Calculated properties

hybrid DFT (HSE06) run on rock-salt BaO (Fm-3m) finished: calculated minimum direct energy gap = 3.326 eV; vs experimental value: smallest direct gap = 3.98 eV (NaCl type, single crystal, 2 K, direct gap at X point)
DFT (LDA) run on litharge (lead(II) oxide) finished: harmonic mean of the directional hole effective masses = 2.548 mₑ
PET-OMat-S (machine-learned potential) run on PbMgSeTe (Pmn21) finished: volume = 31.9 Å³/atom
PET-OMat-S (machine-learned potential) run on Fe2Pt3Ni2 (Cm) finished: min. optical phonon freq. at Γ (imag. as negative) = 74.59 cm-1
DFT (r2SCAN) run on VZnHgGa (I4/mmm) finished: calculated VBM–CBM gap = 0.00 eV
DFT (r2SCAN) run on CoNiAgCu (Pmm2), uniaxially strained by +1% along [001], zero transverse strain finished: longitudinal stress in uniaxial tension (+) or compression (−) = 2.259 GPa
optB88-vdW+SOC run on Au2CoSn (Fm-3m) (remark: not the ground state; doubtful) finished: net spin moment = 0.35 μB per atom
MS0 run on La3LuSc2O9 (P3m1), -1% equibiaxial strain in (0001) finished: calculated VBM–CBM gap = 3.52 eV
PET-OMat-S (machine-learned potential) run on Sr2AgAuBi2 (P-4m2), under uniaxial strain of +2% in the [100] direction finished: volume = 31.4 Å³/atom
PET-OMAD-S (machine-learned potential) run on PtCuSn6 (R-3), cell parameters taken from PtAgSn6 finished: C44 = 10.19 GPa, ν (Hill average) = 0.430, polycrystalline longitudinal sound velocity = 2.717 km s⁻¹, transverse wave speed cT in a polycrystalline solid = 0.949 km s⁻¹, Debye temperature (elastic) = 110.7 K
vdW-DF2 run on Cr4ZrSe8 (P-3m1), ISPIN = 1 (remark: doubtful: it includes the strain energy of another functional's geometry) finished: energy relative to the FM-initialized state = 1414 meV per Cr atom
r2SCAN+rVV10 run on TiCoIrAl (P4222) finished: net spin moment = 0.25 μB per atom